First-principles data

S at the Σ9 (114)[1-10] symmetric tilt grain boundary in bcc Mo (one solute atom per 0.84 nm²) was studied in r²SCAN (remark: this method missed its lab check), where its lowest segregation energy, referenced to a substitutional site in bulk Mo (negative values favour segregation) equals -2.85 eV.

Within HSE06, oxygen vacancy near the SiO2/Si(001) interface (a-SiO2 side, 0.6 Å from interface 2, site with 2 Si nearest neighbors) (remark: one site in one model; this method missed its lab check) is found to have a U_eff = E(q+1) + E(q−1) − 2E(q) at q = +1 of -1.37 eV.

The Al interstitial (Al_i) in Si (net magnetization 1 μB (q = +2), 0 μB (q = +1)) was studied in HSE06 (remark: such barriers missed their lab check, and real ones can be far lower), where its Eb,p (classical, CC diagram, q = +1 before capture) equals 0.69 eV and its Marcus barrier height for hole trapping at the defect with charge +1 equals 0.83 eV.

Within r2SCAN on r2SCAN+rVV10 geometries, the reaction Si-OH + H2O → Si-OH + H2O of one molecule with one Si-OH bond in amorphous SiO2 (OH/Si = 1/6, modeled as Si36O75H6) (average of 3 typical bonds) (remark: barely checked against measurements; the glass is a bond-switching model; probably about 0.2 eV too low, to judge by coupled cluster on molecules) is found to have a barrier height ΔE‡ relative to the infinitely separated molecule and glass of 1.08 eV.

single Ta atom on freestanding monolayer 1H-MoS2 with an O_S substitutional defect in the upper face was studied in rev-vdW-DF2 on r2SCAN+rVV10 geometries (remark: not checked against measurements; a lower state that displaces an atom of the sheet isn't counted), where its energy barrier for passing through the monolayer from its lowest-energy site equals 2.79 eV.

the gas-phase dissociative electron attachment e⁻ + VCl3(NMe2) → VCl2(NMe2) + Cl⁻ was studied in ωB97M-V//ωB97X-D3(BJ) (remark: not checked against measurements), where its Eth (thermochemical, 0 K) equals -0.30 eV.

AlMe2Cl adsorbed on bare rutile GeO2(110) (associative (non-dissociative) adsorption at 0.93 nm⁻²) was studied in rev-vdW-DF2//r2SCAN+rVV10 (remark: not checked against measurements; depends on the slab's thickness; counts from the monomer, though the vapour can be largely dimers; at best metastable, as a reacted form is lower in r2SCAN+rVV10), where its adsorption energy E_ads (negative = exothermic) equals -2.07 eV.

Within r2SCAN+rVV10//rev-vdW-DF2, the decomposition CH3CH(CH3)NCHCNC(CH2)CH3* → CH3CH(CH2)NCHCNC(CH2)CH3* + H* over Ni-terminated δ-Ni2Si(100), indexed with b < a < c (remark: the same calculation in rev-vdW-DF2 missed its lab check) is found to have an energy barrier for the surface reaction from the adsorbed initial state of 0.79 eV.

Within r2SCAN molecular dynamics, the recoil ejection of GeH2 from the surface of Si0.5Ge0.5(100)(2×1) with one H at each end of every dimer, after taking up 4.9 × 10¹⁴ HCl/cm² (kick along the outward normal to the group GeH2 as a whole, which has 1 Ge-Si and 1 Ge-Ge bonds to the surface and whose Ge lies 3.36 Å below the highest atom, 1.22 nm² cell at 0 K, one trajectory after a recoil of 5.831 eV) is found to have a GeH2 displacement along the outward normal at t = 13.99 fs of 0.53 angstrom, a GeH2 displacement along the outward normal at t = 29.39 fs of 1.03 angstrom, a GeH2 displacement along the outward normal at t = 49.19 fs of 1.53 angstrom, a GeH2 displacement along the outward normal at t = 77.79 fs of 2.01 angstrom, a GeH2 displacement along the outward normal at t = 123.2 fs of 2.51 angstrom and a GeH2 displacement along the outward normal at t = 180.55 fs of 3.01 angstrom.

An O atom (bonded to 2 In and 1 Zn; 2.80 Å from the defect) at interstitial H (charge -1; as a hydroxyl; nearest metals In at 2.4 Å, In at 2.5 Å, Ga at 2.6 Å, Zn at 2.7 Å and Zn at 2.8 Å) in a-In–Ga–Zn–O with cation ratio In:Ga:Zn = 3:1:2 was studied in r²SCAN (remark: not checked against measurements; a learned potential made the glass; metals trap two of the electrons, and in HSE06 such forms are almost never as stable as charge +1; without the cell's charged background, about 0.2 eV higher per unit of positive charge; with the core hole its sign may differ), where its O 1s XPS binding energy shift (initial-state approximation) referenced to the mean of all O sites in the defect-free film equals -0.50 eV and its initial-state ΔBE(O 1s) vs. the same atom without the defect equals -0.54 eV.

The A step (close-packed, with a square microfacet) on the (111) surface of cubic Ag (Fm-3m) (unreconstructed, monatomic step, from vicinal (557), terrace width 14.1 Å) was studied in r2SCAN+rVV10 on rescaled PBEsol geometries (remark: such dipoles came out smaller than the few measured ones), where its step dipole moment per repeat unit (positive when it reduces the work function) equals 0.100 D.

Within r²SCAN, vacancy-compensated Mg-doped HfO2 (monoclinic, P21/c) with 3.12% Mg on cation sites and 1.56% vacancies on O sites (εxx = εyy = 0% referred to the polar phase's (111) plane, this phase's own lowest-energy orientation, one SQS realization, Hf31MgO63) (remark: not checked against measurements; the monoclinic phase is strongly distorted) is found to have a smallest of the three pseudocubic lattice parameters of 5.056 angstrom, a bpc (apc ≤ bpc ≤ cpc) of 5.171 angstrom and a longest pseudocubic lattice parameter of 5.400 angstrom.

Co(iPr-amd)2 adsorbed on Co/Si-terminated CoSi(100) (iPr-amd: N,N'-diisopropylacetamidinate) was studied in rev-vdW-DF2 (remark: close to its periodic image, so may depend on the cell's size), where its change in zero-point energy upon adsorption equals 0.06 eV, its net charge of the adsorbed species by Bader analysis equals -1.17 e, its work-function difference between the surface with and without the adsorbate, one adsorbate per 1.56 nm² equals -1.64 eV and its highest unscaled harmonic adsorbate frequency ω_max equals 3127 cm-1.

Within LAK on r2SCAN geometries, an O atom (bonded to 4 In; 2.93 Å from the defect) at an O vacancy holding one H (charge +1; as H on metal; the missing O was bonded to 4 In; nearest metals In at 2.0 Å, In at 2.4 Å, In at 2.5 Å, In at 2.6 Å and In at 3.2 Å) in non-crystalline In-Ga oxide of metal composition In:Ga = 3:1 (remark: such values missed their lab check; a learned potential made the glass) is found to have an electric quadrupole coupling constant C_Q of the O-17 nucleus of 2.42 MHz.

Within HSE06, tetragonal SrCu2Ge2 (I4/mmm) (cell and coordinates from the r²SCAN meta-GGA) is found to have a ⟨vF⟩ of 10.4 ×10⁵ m/s.

Within harmonic transition-state theory on optB88-vdW//rev-vdW-DF2, the reaction cyclo[C(CCH)CCHCHCH]* → cyclo[C(C)CCHCHCH]* + CH* on Ni/Si-terminated NiSi(111) (remark: the same calculation in rev-vdW-DF2 missed its lab check on barriers; a much lower path may exist) is found to have a lg(k_fwd/s⁻¹) at 200 °C of -8.6, a lg(k_fwd/s⁻¹) at 300 °C of -4.9 and a lg(k_fwd/s⁻¹) at 400 °C of -2.2.

The initial uptake of bis(ethylcyclopentadienyl)ruthenium after the inhibitor (dimethylamino)trimethylsilane (100 Pa; a layer with a one-molecule gap in each cell wherever it stays) on Ru(0001) (bare) against a-Si3N4 terminated by NH2 at 4.3 per nm² and NH at 4.3 per nm² (under 10 Pa of precursor) was studied in transition-state theory on rev-vdW-DF2//r2SCAN+rVV10 (no better than guessing on published processes) (remark: this method missed its lab check on sticking probabilities; first steps on ideal surfaces, not a film's selectivity; one patch of a glass that a learned potential made; the slab has a lower form; this approach missed its lab check on selectivity; uptake on Ru(0001) may be too high; uptake on Si3N4 is rough), where its log10[uptake rate on Ru(0001) / uptake rate on Si3N4] at 150 °C equals 24.3, its log10[uptake rate on Ru(0001) / uptake rate on Si3N4] at 250 °C equals 20.7 and its log10[uptake rate on Ru(0001) / uptake rate on Si3N4] at 350 °C equals 18.2.

Within DD-r2SCAN, Al on Si's site in Si2N2O (Cmc21) (net spin 2 μB at charge +1 and 1 μB at charge 0) (remark: such values missed their lab check) is found to have an effective phonon energy at charge +1, +1/0 configuration coordinate of 64 meV, a reorganisation energy λ for q = 0, starting at the q = +1 equilibrium geometry of 1.19 eV, a HR factor, q = 0, starting at the q = +1 geometry of 15, an effective phonon energy at charge 0, +1/0 configuration coordinate of 74 meV and a full width at half maximum of the emission band at 0 K for electron capture at charge +1 of 0.73 eV.

H atom transfer from adsorbed CHOH to the Si-terminated (112) surface of tetragonal MoSi2, leaving COH* was studied in rev-vdW-DF2, where its C-H bond length in the transition state (breaking bond) equals 1.62 angstrom, its magnitude of the imaginary frequency at the transition state in the rigid-slab approximation equals 779 cm-1, its net Bader charge of the adsorbate at the transition state equals -1.49 e and its ZPE correction to the forward barrier equals -0.15 eV.

the gas-phase insertion reaction of SiH2 with SiH2Cl2 giving SiH2ClSiH2Cl was studied in transition-state theory with Eckart tunneling on r2SCAN-D4//ωB97X-D3(BJ) (remark: the same calculation in ωB97M-V missed its lab check on rates; overstated, as the saddle lies below the reactants; may be far slower at low pressure), where its log₁₀[k∞(100 °C)/(cm³ molec⁻¹ s⁻¹)] equals -9.3, its log₁₀[k∞(200 °C)/(cm³ molec⁻¹ s⁻¹)] equals -9.3, its log₁₀[k∞(300 °C)/(cm³ molec⁻¹ s⁻¹)] equals -9.4 and its log₁₀[k∞(400 °C)/(cm³ molec⁻¹ s⁻¹)] equals -9.7.

A surface Hf atom (bonded to 6 O, and to 2 O of the adsorbate; 3.1 Å below the adsorbate-free surface's top heavy atom) beside reacted tBuCOOH (split into C5H9O2 (on Hf) and H (on O)) on a-HfO2 with OH coverage of 6.7 nm⁻² (coverage = 0.84/nm2) was studied in r2SCAN on r2SCAN+rVV10 geometries (remark: one small patch, and a learned potential made the glass; other products may be lower), where its atoms-in-molecules (AIM) charge on Hf in the ground state equals 2.67 e and its Bader charge of Hf with the core hole (hole charge included) equals 2.81 e.

Within PBE0-D3(BJ), the gas-phase reaction [Y(OSiMe3)3]2 → 2 Y(OSiMe3)3 (remark: not checked against measurements) is found to have a ΔH_diss(298 K) of 316.9 kJ mol⁻¹ and a ΔS(298 K, 1 bar) for the reaction of 330 J/(mol K).

Within r2SCAN-D4//ωB97X-D3(BJ), the gas-phase DEA reaction SiF2(OH)2 + e⁻ → SiF(OH)2⁻ + F (remark: not checked against measurements) is found to have an Eth (thermochemical, 0 K) of 5.45 eV.

cyclo[CH(SiCl2)CHCHCHCH] adsorbed on Sc/Si-terminated ScSi(010) (axes c < a < b) was studied in rev-vdW-DF2 (remark: this method missed its lab check; the program warned about an electronic state), where its formation energy relative to HCl(g), SiH4(g), CH4(g) and H2(g) equals 1.77 eV.